| crystal | symmetry | theory | K_0 [GPa] |
|---|---|---|---|
| ordered Mg0.2Cd0.8S | I-4 | r2SCAN+U | 60 |
| perovskite GdTiO3 | - | r2SCAN+U | 188 |
| CuHgSe2 | I-42d | DFT (r2SCAN) | 62 |
| Ti8Sb | I4/mmm | DFT (r2SCAN) | 117 |
| NaGdCl4 | P-1 | r2SCAN+rVV10 | 25 |
| Ti6Sn2N | P-3m1 | DFT (r2SCAN) | 131 |
| CdAsP | I2_12_12_1 | DFT (r2SCAN) | 48 |
| Mn2CoGe | I-4m2 | DFT (r2SCAN) | 126 |
| RbZr5Te8 | C2/m | r2SCAN+rVV10 | 42 |
| UCu2As2 | P-3m1 | DFT (r2SCAN) | 102 |
| NaFeTi3O8 | Cm | r2SCAN+U | 186 |
| Zr5Pb3O | P63/mcm | DFT (r2SCAN) | 119 |
| CaTeO3 | P21 | DFT (r2SCAN) | 29 |
| Cd2ZnSe3 | Cmc2_1 | DFT (r2SCAN) | 56 |
| ordered Cd0.8Zn0.2S | I-4 | r2SCAN+rVV10 | 66 |
| LuRhGe | Pnma | r2SCAN+rVV10 | 144 |